Simulation summary

* ZnO(10$\bar{1}$0) (wurtzite), hydroxylated, with 3.0 terminal OH/nm², 3.0 bridging OH/nm² and 3.0 H$_{2}$O/nm², C atom (in C5HF6O2; bonded to 3 F and C; one of 2 alike) of reacted hexafluoroacetylacetone (enol) (split into C5HF6O2 (on Zn) and H (on O)), coverage = 0.75/nm2: r2SCAN ΔSCF on r2SCAN+rVV10 geometries (remark: not checked against measurements; other products may be lower) carbon 1s core-level shift relative to C bonded to 3 F and C in hexafluoroacetylacetone vapour, averaged over 2 such atoms -1.64 eV, initial-state part of the C 1s shift (relative to C bonded to 3 F and C in gaseous Hhfac, a mean over 2 such atoms) -0.53 eV, final-state (screening) part of the C 1s shift (relative to C bonded to 3 F and C in gaseous Hhfac, a mean over 2 such atoms) -1.11 eV